Nd(HCO2)3 (space group R3m, No. 160) by DFT-r2SCAN => c-axis hole effective mass 0.78 m₀
CuRbS2SeTi (space group P2_1/m, No. 11) by DFT-r2SCAN => effective hole mass parallel to b 0.36 m₀, mh* along [101] 1.3 m₀
Ba2V2OSe2F2 (space group I4/mmm) by DFT-r2SCAN => mh (∥ ab) 1.6 m₀
BaCuSe3Y (space group Cmcm, No. 63) by r2SCAN+rVV10 => hole mass along the a-axis 0.40 m₀, c-axis hole effective mass 1.1 m₀, effective hole mass parallel to b 1.4 m₀
EuI4Sn (space group P2/m, No. 10) by r2SCAN+rVV10 => effective hole mass parallel to b 9.3 m₀
ordered Sr0.375Ca0.625Te (space group R-3m, No. 166) by r2SCAN+rVV10 => mh (∥ ab) 0.62 m₀, c-axis hole effective mass 0.61 m₀
Br2CsFGe (space group Cm, No. 8) by r2SCAN+rVV10 => hole mass along the a-axis 0.21 m₀, effective hole mass parallel to b 0.22 m₀, effective hole mass along the ab-plane normal 2.1 m₀
C28H16Cu2F8N2O10 (space group P-1, No. 2) by r2SCAN+rVV10 => hole mass mh at 6° off the b-axis 8.5 m₀, hole effective mass mh* at 9° from [100] 48 m₀
Ba3MoO9Yb2 (space group P-3m1, No. 164) by DFT-r2SCAN => mh (∥ ab) 8.0 m₀, c-axis hole effective mass 19 m₀
AuS2Sb (space group P-1, No. 2) by r2SCAN+rVV10 => valence-band hole effective mass at an angle of 23° to the reciprocal axis c* 0.32 m₀, hole effective mass at 9° from [110] 1.9 m₀, hole effective mass at 18° from [1−1−1] 3.7 m₀
As2CsGaZn (space group C2/m, No. 12) by r2SCAN+rVV10 => effective hole mass parallel to b 0.21 m₀, hole effective mass mh* at 4° from [100] 3.9 m₀, valence-band hole effective mass at an angle of 4° to the reciprocal axis c* 12 m₀
FeO6Se2Tl2 (space group C2/m, No. 12) by r2SCAN+U+rVV10 => hole mass along the a-axis 9.8 m₀, effective hole mass parallel to b 18 m₀
C6H8NO3P (space group P2_1, No. 4) by r2SCAN+rVV10 => hole mass along the a-axis 1.6 m₀, effective hole mass parallel to b 8.3 m₀, effective hole mass along the ab-plane normal 38 m₀
Li3NpSb2Se6 (space group C2/m) by DFT-r2SCAN => valence-band hole effective mass at an angle of 15° to the reciprocal axis c* 9.7 m₀, effective hole mass parallel to b 11 m₀, hole effective mass mh* at 15° from [100] 43 m₀
Al10Ge2O19 (space group Cmc2_1, No. 36) by DFT-r2SCAN => hole mass along the a-axis 4.8 m₀, c-axis hole effective mass 6.5 m₀
O11P2W2 (space group Pnnm, No. 58) by DFT-r2SCAN => hole mass along the a-axis 3.3 m₀, effective hole mass parallel to b 3.9 m₀, c-axis hole effective mass 18 m₀
CsPrSiO4 (space group P21/m) by DFT-r2SCAN => effective hole mass parallel to b 7.9 m₀, hole effective mass at 7° from the a* axis 11 m₀, effective mass of holes at 7° to the c-axis 29 m₀
Nd2PmSe6Tl3 (space group C2/m, No. 12) by r2SCAN+rVV10 => effective hole mass along the ab-plane normal 0.19 m₀, effective hole mass parallel to b 0.38 m₀, hole mass along the a-axis 0.38 m₀
Ag4MgO6 (space group R-3m, No. 166) by DFT-r2SCAN => mh (∥ ab) 2.0 m₀, c-axis hole effective mass 5.6 m₀
AuLaS3Sr (space group P2_1/m, No. 11) by r2SCAN+rVV10 => effective hole mass parallel to b 0.25 m₀, hole mass along the a-axis 1.5 m₀, effective hole mass along the ab-plane normal 15 m₀
P5Tl (space group Pmc2_1, No. 26) by DFT-r2SCAN => hole mass along the a-axis 1.0 m₀, effective hole mass parallel to b 1.3 m₀, c-axis hole effective mass 3.0 m₀
CrN4Sr3 (space group Pnma, No. 62) by DFT-r2SCAN => hole mass along the a-axis 1.5 m₀, effective hole mass parallel to b 1.6 m₀, c-axis hole effective mass 13 m₀
MgFe4(PO4)4 (space group P-1) by r2SCAN+U => effective hole mass parallel to b 8.9 m₀
Tl2BeSnS4 (space group I-4) by r2SCAN+rVV10 => mh (∥ ab) 0.54 m₀, c-axis hole effective mass 0.65 m₀